We ran MS2 on CdSrRb2Sb2 in P-4m2 and found that its formation energy from the elements is -0.60 eV per atom.
We ran DFT (PBEsol) on Mg6S3SeTe2 in Cm and found that its formation energy from the elements is -1.15 eV per atom.
When BiTlSTe in R3m is calculated with SevenNet-0 (machine-learned potential), the formation energy from the elements is -0.38 eV per atom.
We ran optB88-vdW on ordered HfSe0.75S0.25 in C2 (remark: doubtful: it includes the strain energy of another functional's geometry) and found that its formation energy from the elements is -1.28 eV per atom.
We ran vdW-DF-cx on BiZr in P213 (remark: doubtful: it includes the strain energy of another functional's geometry) and found that its formation energy from the elements is -0.48 eV per atom.
We ran TM on AlNi5Fe in P4/mmm (remark: not the ground state; doubtful: it includes the strain energy of another functional's geometry) and found that its formation energy from the elements is 0.03 eV per atom.
We ran revTPSS on 87R-SiC (remark: doubtful: it includes the strain energy of another functional's geometry) and found that its formation energy from the elements is -0.37 eV per atom. Experimentally, SiC (cubic, F-43m) has a formation enthalpy of -65 kJ/mol.
When ScInPbI6 in P312 is calculated with hybrid DFT (HSE06) (remark: doubtful: it includes the strain energy of another functional's geometry), the formation energy from the elements is -1.06 eV per atom.
We ran SCAN on Hg4PbSe5 in I-4m2 (remark: doubtful: it includes the strain energy of another functional's geometry) and found that its formation energy from the elements is -0.21 eV per atom.
When In2TlCsICl3 in P1 (P1 order with 45% unlike pairs) is calculated with DFT (LDA) (remark: doubtful: it includes the strain energy of another functional's geometry), the formation energy from the elements is -1.12 eV per atom.
We ran PET-OMAD-S (machine-learned potential) on AlNaGeSe4 in I-4 and found that its formation energy from the elements is -0.67 eV per atom.
When Ca5B3O9F in Cm is calculated with SevenNet-l3i5+D3(BJ) (machine-learned potential), the formation energy from the elements is -3.09 eV per atom.
We ran SevenNet-0 (machine-learned potential) on Cu6AgNi in P2/m and found that its formation energy from the elements is 0.07 eV per atom.
We ran PET-OMat-S (machine-learned potential) on MnCoZn2 in I4/mmm and found that its formation energy from the elements is -0.06 eV per atom.
When TiAg2S3 in Cc is calculated with DFT (PBEsol), the formation energy from the elements is -0.63 eV per atom.
We ran AM05 on HfMg2SbO6 in R3 (remark: doubtful: it includes the strain energy of another functional's geometry) and found that its formation energy from the elements is -2.44 eV per atom.
When Pd4Si in P4/nmm is calculated with DFT (r2SCAN) (remark: doubtful: it includes the strain energy of another functional's geometry), the formation energy from the elements is -0.46 eV per atom.
When ordered Ba0.25Sr0.25Ca0.5Se2 in P422 is calculated with DFT (r2SCAN), the formation energy from the elements is -1.53 eV per atom.
When ordered Cs0.5K0.5ZnBi in P-3m1 is calculated with BLYP, the formation energy from the elements is -0.44 eV per atom.
When NiHfSi3 in Cmmm is calculated with hybrid DFT (HSE06), the formation energy from the elements is -0.58 eV per atom.
We ran DFT (r2SCAN) on HfH2S2 in C2/m (remark: doubtful: it includes the strain energy of another functional's geometry) and found that its formation energy from the elements is -1.09 eV per atom.
When Hf3Ta4N7 in C2/m is calculated with DFT (LDA) (remark: doubtful: it includes the strain energy of another functional's geometry), the formation energy from the elements is -1.69 eV per atom.
When GaGdO3 in Pm-3m is calculated with hybrid DFT (HSE06) (remark: doubtful: it includes the strain energy of another functional's geometry), the formation energy from the elements is -2.61 eV per atom.
When InSc2YN4 in Cm is calculated with SOGGA11, the formation energy from the elements is -1.20 eV per atom.